DFT results

## Au2GaSb (R-3m)
GGA-PBEsol results
density of states within about 0.2 eV of the Fermi level: 0.422 states/eV per atom
mean Fermi velocity: 11.10 10⁵ m/s
shear modulus (Hill average): 18.16 GPa
Young's modulus (Hill average): 51.30 GPa
elastic constant C11: 144.3 GPa
elastic constant C12: 82.91 GPa